one CH4 molecule on freestanding O-doped porous monolayer h-BN (one N and the three adjacent atoms removed, O substituting for the 6 rim atoms), permeation TS
functional: r²SCAN+rVV10
adsorbate harmonic frequency with the sheet frozen (7th highest mode): 1383 cm-1
adsorbate harmonic frequency with the sheet frozen (8th highest mode): 1335 cm-1
adsorbate harmonic frequency with the sheet frozen (9th highest mode): 1329 cm-1
adsorbate harmonic frequency with the sheet frozen (10th highest mode): 508 cm-1
adsorbate harmonic frequency with the sheet frozen (11th highest mode): 462 cm-1
adsorbate harmonic frequency with the sheet frozen (12th highest mode): 408 cm-1

single Cl atom on a pristine freestanding h-BN monolayer, at the landing position
functional: r²SCAN+rVV10
remark: within the noise
2nd highest harmonic normal-mode frequency of the guest with all host atoms fixed: 61 cm-1
3rd highest harmonic vibrational frequency of the guest (sheet fixed): 45 cm-1

one Ne atom on free-standing graphene with a divacancy whose 4 rim atoms are replaced by O, permeation TS
functional: r²SCAN+rVV10
largest harmonic wavenumber from the guest-only partial Hessian (sheet frozen): 440 cm-1
2nd highest harmonic normal-mode frequency of the guest with all host atoms fixed: 431 cm-1
imaginary frequency along the path in the rigid-sheet approximation: 215 cm-1

one He atom on free-standing monolayer h-BN with a four-atom hole (one N and its three neighbours) whose 6 rim atoms are replaced by O, permeation TS
functional: r²SCAN+rVV10
largest harmonic wavenumber from the guest-only partial Hessian (sheet frozen): 287 cm-1
2nd highest harmonic normal-mode frequency of the guest with all host atoms fixed: 258 cm-1
imaginary frequency along the path in the rigid-sheet approximation: 148 cm-1

one Xe atom on free-standing graphene with a ten-atom hole (two fused rings) whose 8 rim atoms each carry one H, permeation TS
functional: r²SCAN+rVV10
remark: within the noise
2nd highest harmonic normal-mode frequency of the guest with all host atoms fixed: 73 cm-1
imaginary frequency along the path in the rigid-sheet approximation: 28 cm-1

one CH4 molecule on free-standing graphene with a ten-atom hole (two fused rings) whose 8 rim atoms each carry one H, at the transition state for passing through
functional: r²SCAN+rVV10
remark: within the noise
adsorbate harmonic frequency with the sheet frozen (13th highest mode): 92 cm-1
harmonic wavenumber of the guest with the sheet held still (14th highest mode, negative if imaginary): -27 cm-1

single B atom on a freestanding h-BN monolayer with one N vacancy, the relaxed defect's two sides differ, and one is called the upper, where it lands from above
functional: r²SCAN+rVV10
largest harmonic wavenumber from the guest-only partial Hessian (sheet frozen): 1000 cm-1
2nd highest harmonic normal-mode frequency of the guest with all host atoms fixed: 1000 cm-1
3rd highest harmonic vibrational frequency of the guest (sheet fixed): 494 cm-1

single O atom on a pristine freestanding h-BN monolayer, permeation TS
functional: r²SCAN+rVV10
remark: bonds of the sheet break open
largest harmonic wavenumber from the guest-only partial Hessian (sheet frozen): 1352 cm-1
2nd highest harmonic normal-mode frequency of the guest with all host atoms fixed: 308 cm-1
harmonic wavenumber of the guest with the sheet held still (3rd highest mode, negative if imaginary): -391 cm-1

H2O/SiO2 (single molecule on a pristine free-standing hexagonal bilayer), permeation TS
functional: r²SCAN+rVV10
adsorbate harmonic frequency with the sheet frozen (7th highest mode): 268 cm-1
adsorbate harmonic frequency with the sheet frozen (8th highest mode): 258 cm-1
imaginary frequency along the path in the rigid-sheet approximation: 115 cm-1

one F atom on free-standing pristine monolayer 1H-WS2, where it lands
functional: r²SCAN+rVV10
largest harmonic wavenumber from the guest-only partial Hessian (sheet frozen): 278 cm-1

one H atom on free-standing monolayer h-BN with a divacancy, at the landing position
functional: r²SCAN+rVV10
largest harmonic wavenumber from the guest-only partial Hessian (sheet frozen): 3339 cm-1
2nd highest harmonic normal-mode frequency of the guest with all host atoms fixed: 1192 cm-1
3rd highest harmonic vibrational frequency of the guest (sheet fixed): 603 cm-1

one neon atom on suspended defect-free monolayer 1H-TaS2, permeation TS
functional: rev-vdW-DF2
largest harmonic wavenumber from the guest-only partial Hessian (sheet frozen): 446 cm-1
2nd highest harmonic normal-mode frequency of the guest with all host atoms fixed: 445 cm-1
real wavenumber along the path with the sheet held still: 139 cm-1

single Cl atom on free-standing nanoporous graphene (one hexagon of six C atoms removed, 6 pore-edge atoms substituted by N), permeation TS
functional: r²SCAN+rVV10
remark: within the noise
harmonic wavenumber of the guest with the sheet held still (3rd highest mode, negative if imaginary): -89 cm-1